DFT results

HSE06 on r²SCAN+rVV10 geometries run on vacancy-compensated Er-doped ZrO₂ in the antipolar Pbca structure, 6.25% Er on cation sites, 1.56% V_O on O sites, +2% biaxial strain relative to the polar phase's (111) plane, lowest-energy orientation for this phase, one Zr₃₀Er₂O₆₃ SQS cell (remark: not checked against measurements) finished: energy relative to the polar orthorhombic Pca2_1 film = 3.4 meV per formula unit
HSE06 on r²SCAN+rVV10 geometries run on vacancy-compensated Lu-doped Hf₀.₅Zr₀.₅O₂ (monoclinic, P21/c) with 6.25% Lu on cation sites and 1.56% vacancies on O sites, 0% biaxial strain relative to the polar phase's (111) plane, lowest-energy orientation for this phase, one Hf₁₅Zr₁₅Lu₂O₆₃ SQS cell (remark: not checked against measurements; the monoclinic phase is strongly distorted) finished: energy relative to the polar orthorhombic Pca2_1 film = 11.4 meV per formula unit
r²SCAN+rVV10 run on (Y, Nb) co-doped monoclinic HfO₂ (P21/c) with 6.25% Y and 6.25% Nb on the cation sites, +2% biaxial strain relative to the polar phase's (001) plane, lowest-energy orientation for this phase, one Hf₂₈Y₂Nb₂O₆₄ SQS cell (remark: not checked against measurements) finished: energy relative to the polar orthorhombic Pca2_1 film = -67.3 meV per formula unit
PBEsol run on vacancy-compensated Ca-doped HfO₂ (monoclinic, P21/c) with 6.25% Ca on cation sites and 3.12% vacancies on O sites, +2% biaxial strain relative to the polar phase's (001) plane, lowest-energy orientation for this phase, one Hf₃₀Ca₂O₆₂ SQS cell (remark: not checked against measurements) finished: energy relative to the polar orthorhombic Pca2_1 film = -72.6 meV per formula unit
r²SCAN run on Hf₀.₅Zr₀.₅O₂:Sr (Pca2₁, 6.25% cation-site substitution, 3.12% of O sites vacant for charge balance), -2% biaxial strain relative to the polar phase's (111) plane, lowest-energy orientation for this phase, one Hf₁₅Zr₁₅Sr₂O₆₂ SQS cell (remark: not checked against measurements) finished: energy relative to the polar orthorhombic Pca2_1 film = 0.0 meV per formula unit
r²SCAN+rVV10 run on vacancy-compensated La-doped ZrO₂ in the antipolar Pbca structure, 12.5% La on cation sites, 3.12% V_O on O sites, +2% biaxial strain relative to the polar phase's (001) plane, lowest-energy orientation for this phase, one Zr₂₈La₄O₆₂ SQS cell (remark: not checked against measurements; the polar phase is strongly distorted) finished: energy relative to the polar orthorhombic Pca2_1 film = -14.4 meV per formula unit
r²SCAN+rVV10 run on monoclinic (P21/c) Hf0.5Zr0.5O2 with Ba on 6.25% of the cation sites and compensating vacancies on 3.12% of the O sites, clamped to the polar phase's (001) plane at +2% biaxial strain, in its own lowest orientation, one quasi-random Hf15Zr15Ba2O62 cell (remark: not checked against measurements) finished: energy relative to the polar orthorhombic Pca2_1 film = -23.2 meV per formula unit
r²SCAN+rVV10 run on ZrO₂:Be (Pca2₁, 3.12% cation-site substitution, 1.56% of O sites vacant for charge balance), -2% biaxial strain relative to the polar phase's (001) plane, lowest-energy orientation for this phase, one Zr₃₁BeO₆₃ SQS cell (remark: not checked against measurements) finished: energy relative to the polar orthorhombic Pca2_1 film = -20.4 meV per formula unit
r²SCAN+rVV10 run on t-phase ZrO₂ (P42/nmc) with 6.25% Lu (cation-site basis) and 1.56% compensating O vacancies (O-site basis), -2% biaxial strain relative to the polar phase's (001) plane, lowest-energy orientation for this phase, one Zr₃₀Lu₂O₆₃ SQS cell (remark: this method missed its lab check) finished: energy relative to the polar orthorhombic Pca2_1 film = -9.8 meV per formula unit
r²SCAN run on polar orthorhombic ZrO₂ (space group Pca2_1) with 6.25% of the cations replaced by Al and 6.25% by Ta, 0% biaxial strain relative to the polar phase's (001) plane, lowest-energy orientation for this phase, one Zr₂₈Al₂Ta₂O₆₄ SQS cell (remark: not checked against measurements) finished: energy relative to the polar orthorhombic Pca2_1 film = 0.0 meV per formula unit
HSE06 on r²SCAN+rVV10 geometries run on tetragonal P42/nmc Hf₀.₅Zr₀.₅O₂ with N occupying 3.12% of anion sites and compensating V_O on 1.56% of O sites, -2% biaxial strain relative to the polar phase's (111) plane, lowest-energy orientation for this phase, one Hf₁₆Zr₁₆O₆₁N₂ SQS cell (remark: the same calculation in r2SCAN+rVV10 missed its lab check) finished: energy relative to the polar orthorhombic Pca2_1 film = 6.8 meV per formula unit
r²SCAN+rVV10 run on vacancy-compensated Al-doped Hf₀.₅Zr₀.₅O₂ in the antipolar Pbca structure, 6.25% Al on cation sites, 1.56% V_O on O sites, +1% biaxial strain relative to the polar phase's (001) plane, lowest-energy orientation for this phase, one Hf₁₅Zr₁₅Al₂O₆₃ SQS cell (remark: not checked against measurements) finished: energy relative to the polar orthorhombic Pca2_1 film = -0.8 meV per formula unit
LDA run on O-deficient monoclinic Hf₀.₅Zr₀.₅O₂ (P21/c) with 1.56% of O sites vacant and uncompensated, -2% biaxial strain relative to the polar phase's (111) plane, lowest-energy orientation for this phase, one Hf₁₆Zr₁₆O₆₃ SQS cell (remark: not checked against measurements; the monoclinic phase is strongly distorted) finished: energy relative to the polar orthorhombic Pca2_1 film = 23.6 meV per formula unit
PBEsol run on ZrO₂:Ga (Pca2₁, 12.5% cation-site substitution, 3.12% of O sites vacant for charge balance), 0% biaxial strain relative to the polar phase's (001) plane, lowest-energy orientation for this phase, one Zr₂₈Ga₄O₆₂ SQS cell (remark: not checked against measurements; the polar phase is strongly distorted; the best-oriented polar phase is strongly distorted) finished: energy relative to the polar orthorhombic Pca2_1 film = 0.0 meV per formula unit
LDA run on tetragonal P42/nmc Hf₀.₅Zr₀.₅O₂, -1% biaxial strain relative to the polar phase's (101) plane, lowest-energy orientation for this phase, one Hf₁₆Zr₁₆O₆₄ SQS cell (remark: the same calculation in r2SCAN+rVV10 missed its lab check) finished: energy relative to the polar orthorhombic Pca2_1 film = 40.4 meV per formula unit
PBEsol run on polar orthorhombic (Pca21) ZrO₂, epitaxial constraint: polar phase (101), biaxial strain -1%, orientation chosen by lowest energy for this phase (remark: not checked against measurements) finished: energy relative to the polar orthorhombic Pca2_1 film = 0.0 meV per formula unit
LDA run on HfO₂:Y (Pca2₁, 6.25% cation-site substitution, 1.56% of O sites vacant for charge balance), 0% biaxial strain relative to the polar phase's (111) plane, lowest-energy orientation for this phase, one Hf₃₀Y₂O₆₃ SQS cell (remark: not checked against measurements) finished: energy relative to the polar orthorhombic Pca2_1 film = 0.0 meV per formula unit
LDA run on Hf₀.₅Zr₀.₅O₂:Er (Pca2₁, 6.25% cation-site substitution, 1.56% of O sites vacant for charge balance), 0% biaxial strain relative to the polar phase's (001) plane, lowest-energy orientation for this phase, one Hf₁₅Zr₁₅Er₂O₆₃ SQS cell (remark: not checked against measurements) finished: energy relative to the polar orthorhombic Pca2_1 film = 0.0 meV per formula unit
r²SCAN run on vacancy-compensated Sr-doped ZrO₂ in the antipolar Pbca structure, 6.25% Sr on cation sites, 3.12% V_O on O sites, -2% biaxial strain relative to the polar phase's (001) plane, lowest-energy orientation for this phase, one Zr₃₀Sr₂O₆₂ SQS cell (remark: not checked against measurements) finished: energy relative to the polar orthorhombic Pca2_1 film = -49.5 meV per formula unit
r²SCAN+rVV10 run on tetragonal (P42/nmc) HfO2 with La on 6.25% of the cation sites and compensating vacancies on 1.56% of the O sites, clamped to the polar phase's (111) plane at 0% biaxial strain, in its own lowest orientation, one quasi-random Hf30La2O63 cell (remark: this method missed its lab check; the tetragonal cell is distorted, and is tetragonal only on average) finished: energy relative to the polar orthorhombic Pca2_1 film = 30.9 meV per formula unit
r²SCAN+rVV10 run on vacancy-compensated Ba-doped Hf₀.₅Zr₀.₅O₂ in the antipolar Pbca structure, 3.12% Ba on cation sites, 1.56% V_O on O sites, 0% biaxial strain relative to the polar phase's (111) plane, lowest-energy orientation for this phase, one Zr₁₆Hf₁₅BaO₆₃ SQS cell (remark: not checked against measurements) finished: energy relative to the polar orthorhombic Pca2_1 film = -16.2 meV per formula unit
r²SCAN run on t-phase HfO₂ (P42/nmc) with 12.5% Y (cation-site basis) and 3.12% compensating O vacancies (O-site basis), 0% biaxial strain relative to the polar phase's (001) plane, lowest-energy orientation for this phase, one Hf₂₈Y₄O₆₂ SQS cell (remark: the same calculation in r2SCAN+rVV10 missed its lab check; the tetragonal cell is distorted, and is tetragonal only on average) finished: energy relative to the polar orthorhombic Pca2_1 film = 10.1 meV per formula unit
r²SCAN run on antipolar orthorhombic (Pbca) ZrO2 with uncompensated vacancies on 1.56% of the O sites, clamped to the polar phase's (001) plane at +2% biaxial strain, in its own lowest orientation, Zr32O63 cell (remark: not checked against measurements) finished: energy relative to the polar orthorhombic Pca2_1 film = -12.8 meV per formula unit
r²SCAN+rVV10 run on titanium-doped ZrO₂, antipolar orthorhombic phase (Pbca), dopant concentration 12.5% of cation sites, -2% biaxial strain relative to the polar phase's (111) plane, lowest-energy orientation for this phase, one Zr₂₈Ti₄O₆₄ SQS cell (remark: not checked against measurements) finished: energy relative to the polar orthorhombic Pca2_1 film = -16.7 meV per formula unit